DFT results

r2SCAN+rVV10 predicts that polar orthorhombic (Pca21) ZrO2 with Sn on 6.25% of the cation sites ((111) film at -2% biaxial strain, one quasi-random Zr30Sn2O64 cell) has a volumetric mass density of 6.274 g/cm³ and an effective frequency of the polar phonons of 320 cm⁻¹.

r2SCAN+rVV10 predicts that a t-Hf0.5Zr0.5O2 (100) slab in vacuum (P42/nmc, 8 cation layers) (indexed on a 3.6 × 3.6 × 5.2 Å cell, Hf and Zr in alternate planes, with 1 × (O replaced by NH) on each face per 37 Å² cell) (remark: not checked against measurements; it may have no barrier to the lower form; only metastable) has a layer-averaged bond length for cation layer 1 (layer 1 outermost, both faces averaged) of 2.120 Å, a layer-averaged bond length for cation layer 2 (layer 1 outermost, both faces averaged) of 2.146 Å, a layer-averaged bond length for cation layer 3 (layer 1 outermost, both faces averaged) of 2.179 Å and a layer-averaged bond length for cation layer 4 (layer 1 outermost, both faces averaged) of 2.165 Å.

HSE06 (partly with r2SCAN force constants) + T-matrix and Boltzmann transport gives carbon-site barium (Ba(C)) in 4H-SiC (4H polytype, hexagonal (h) C site, charge +2, 2 unpaired electrons, no free-carrier scattering, 1e20 defects/cm³) (remark: the same calculation in r2SCAN missed its lab check on dopants that give free carriers; the defect's scattering is probably a little low; leaves out scattering by the defect's spin or reorientation; from a small supercell, whose images affect the defect strongly) a ⟨τph-def⁻¹⟩ at 2 THz (IFC perturbation only) of 0.38 ns⁻¹, a ⟨τph-def⁻¹⟩ at 3 THz (IFC perturbation only) of 2.4 ns⁻¹, a ⟨τph-def⁻¹⟩ at 4 THz (IFC perturbation only) of 11 ns⁻¹, a ⟨τph-def⁻¹⟩ at 6 THz (IFC perturbation only) of 230 ns⁻¹, a ⟨τph-def⁻¹⟩ at 8 THz (IFC perturbation only) of 160 ns⁻¹ and a ⟨τph-def⁻¹⟩ at 12 THz (IFC perturbation only) of 170 ns⁻¹.

DFT-PBEsol predicts that a random distribution of Cu on the Si sublattice of cubic NiSi2 (Fm-3m) (2.9 per 100 lattice sites, or 4% of the Si sites) has an RMS atomic displacement from lattice sites of 0.07 Å and a largest principal lattice strain in any cell vs. the perfect crystal at the same volume (±2 points) of 0.4 %.

RPBE//r2SCAN+rVV10 gives the reaction Hf* + F* + Zn(C2H5)2(g) → Hf(C2H5)* + ZnF(C2H5)(g) at a top Hf atom (originally bonded to 6 F) on HfF4 (-111) surface (1.78 nm² cell) (remark: not checked against measurements) a reaction energy of the ligand uptake step of 1.48 eV.

PBEsol ΔSCF on r2SCAN+rVV10 geometries gives a C atom (bonded to 3 H and Pt; C-Pt 2.03 Å; one of 2 alike) of intact adsorbed Pt(MeCp)Me3 on bare (0001) β-Si3N4 (coverage 0.67 per nm²) (remark: not checked against measurements; the surface is metastable, as it has a lower form; partly dissociated, with a bond stretched by over 18%; at best metastable, as a reacted form is lower) a core-level C 1s binding-energy shift (relative to C bonded to 3 H and Pt in gaseous Pt(MeCp)Me3) of -0.01 eV.

DFT-HSE06 gives the oxygen–tin complex (O(i)–Sn(Ga)) in beta-Ga2O3 (C2/m) (charge 0, spin 1/2, on the Ga site with 6 O at a mean 2.00 Å, about C1 symmetry, nucleus: Sn with 7 O at 2.04 to 2.20 Å, part of the defect, 2.2 Å from the atom with the most spin) (remark: this charge is never the stable one) an integrated spin magnetization in the atom's Voronoi volume of -0.009 electrons, a PAW-sphere s spin population of the atom of -0.008 electrons, a local p-channel spin population (PAW-sphere projection) of -0.008 electrons, an integrated d spin density inside the atomic PAW sphere of 0.001 electrons and a f-electron spin density integrated over the atomic PAW sphere of 0.002 electrons.

r2SCAN+rVV10 predicts that the etch step (*Ge)GeF3 + *Ge-F → *Ge + *Ge + GeF4(g) (GeF4 leaving, with a neighbour's F; once the site has reacted with 2 F2) on Ge(110) surface with each topmost Ge atom bonded to one F atom (1.36 nm² cell) (remark: its k-points omit Γ, so the gap may be too wide; may include the relief of strain in an etched pit; other bonds change too) has an E_HOMO of the reacted slab (E_vac = 0, any gas product removed) of -7.25 eV and a lowest unoccupied eigenvalue of the reacted slab, referenced to the vacuum level, with no gas-phase products present of -5.85 eV.

HSE06 ΔSCF on r2SCAN geometries predicts that a Zn atom (neighbours O at 1.96, 1.99, 1.99 and 2.08 Å; nearest metal Zn at 2.94 Å; 2.26 Å from the defect) at an O vacancy (charge +2; the missing O was bonded to 2 In and 2 Zn; nearest metals In at 2.2 Å, Zn at 2.3 Å, Zn at 2.5 Å, In at 2.7 Å and Zn at 2.9 Å) in amorphous ternary oxide containing indium and zinc in a mole ratio of 1 to 1 (remark: not checked against measurements; a learned potential made the glass; includes a lasting rearrangement of the glass; without the cell's charged background, about 0.2 eV higher per unit of positive charge) has a ΔEB(Zn 2p) with respect to the pristine-film Zn average of 0.39 eV.

DFT-HSE06 predicts that the vacancy–hafnium complex (V(O)–Hf(La)) in hexagonal La2O3 (charge 0, spin 1/2, on the O site with 4 La at a mean 2.39 Å, about Cs symmetry, nucleus: La with 7 O at 2.36 to 2.70 Å, 3.76 Å from the atom with the most spin) (remark: this charge is never the stable one) has an integrated spin magnetization in the atom's Voronoi volume of 0.018 electrons, a local p-channel spin population (PAW-sphere projection) of 0.001 electrons, an integrated d spin density inside the atomic PAW sphere of 0.005 electrons and a f-electron spin density integrated over the atomic PAW sphere of 0.003 electrons.

HISS predicts that magnesium-site titanium (Ti(Mg)) in cubic MgO (Fm-3m) (net spin 0 μB at charge +2 and 1 μB at charge +1) (remark: such values missed their lab check) has an emission bandwidth at 0 K for hole capture by a center of charge +1 of 0.77 eV.

B3LYP-D4/C-PCM gives the second transition state in the aqueous cleavage of the Si-N bond of Si(NH2)(OH)2-NHSiH3 (a cluster model of silicon nitride) by F⁻ with NH4⁺ (3 further explicit waters, etchant at 1 mol/L, its parts already together, associative path; at this point: H transfer) a Si–N(leaving group) distance of 1.882 Å and an unsigned wavenumber of the imaginary mode of 1118 cm⁻¹.

RPBE//rev-vdW-DF2 gives the elementary step Ta(CH3)3Cl2* → Ta(CH2)(CH3)2Cl2* + H* on the Al-terminated (110) surface of Al3Ta at a preadsorbed Al coverage of 17.2 nm⁻² (1.4 nm² cell) (remark: the barrier may be too high, as the path starts above the reactants' lowest state; a lower path, on which other bonds change too, may exist; the reactant is unbound in this method, so this means little) an activation energy (Ea) relative to the adsorbed reactant state of 1.99 eV.

DFT-PBEsol predicts that the band of the Si-O stretch of OH bonded to Si and Zn (one mode per cell) at the reacting site before the step Zn-O-H* + Hf(NMe2)4 → Zn-O-Hf(NMe2)3* + HNMe2 (earlier: ZnMe2 binds at O-H and loses Me as CH4, then H2O replaces the grafted group's Me with OH, releasing CH4) on Q³ α-cristobalite SiO2(101) surface (4.9 SiOH nm⁻²) (1.6 nm² cell) (remark: not checked against measurements; rough, from few k-points) has a per-cell infrared absorption intensity summed over x and y in the surface plane of 170 km/mol.

LAK on r2SCAN geometries gives an O atom (bonded to 1 In and 3 Zn; 2.98 Å from the defect) at an O vacancy holding one H (charge +1; as H on metal; the missing O was bonded to 2 In and 2 Zn; nearest metals Zn at 2.0 Å, In at 2.1 Å, Zn at 2.1 Å, In at 2.5 Å and Zn at 2.9 Å) in amorphous ternary oxide containing indium and zinc in a mole ratio of 1 to 2 (remark: such values missed their lab check; a learned potential made the glass) a nuclear quadrupole coupling constant C_Q of ¹⁷O of 3.39 MHz.

DFT-HSE06 gives an N vacancy near the interface of SiO2 on Si3N4 (model 2) (4.9 Å into the amorphous Si3N4 from interface 2, at a site bonded to 3 Si) (remark: one site in one model; a metastable level; not converged with the cell's size; this method missed its lab check; includes rebonding) a charge transition level above the a-Si3N4 VBM for +1 → 0, at the fixed geometry of the initial charge state of 4.48 eV, a structural relaxation energy after vertical charging, q = +1 to q = 0 of 1.79 eV, a charge transition level above the a-Si3N4 VBM for 0 → +1, at the fixed geometry of the initial charge state of 0.92 eV, a structural relaxation energy after vertical charging, q = 0 to q = +1 of 1.76 eV and a configuration-coordinate difference ΔQ between the +1 and 0 charge states of 6.5 amu^½ Å.